## tetragonal Zr₃TiPt₄Pd₈ (space group I4/mmm)
hybrid DFT (HSE06) results
ΔE_mix vs. P4/mmm ZrPtPd₂ and P4/mmm TiPtPd₂: 3.016 meV per atom